First-principles data

PET-MAD-S 1.6+D3(BJ) (machine-learned potential) gives NaLi2F3 [Immm] a bulk modulus of 67 GPa.
GGA-PBEsol gives tetragonal Sc2BiSb [P4/mmm] (remark: doubtful: the k-mesh, or the interpolation on it, may be too coarse) a mean linear thermal expansion coefficient at 300 K of 11.62 10⁻⁶/K and a mean Grüneisen parameter at 300 K of 1.520.